LDA predicts that the AbbA BccB → AbbA CaaC sliding transition in GaSe-type In2SeTe bilayers with Te faces at the interface (Se-In-In-Te below, Te-In-In-Se above) (sites labeled bottom to top, uppercase for anions and lowercase for cations) (remark: not checked against measurements) has a line energy of a shear domain wall in the Frenkel-Kontorova model of 0.723 eV/nm, a Frenkel-Kontorova tensile soliton energy of 1.194 eV/nm and a tensile DW width (FK model) of 5.16 nm.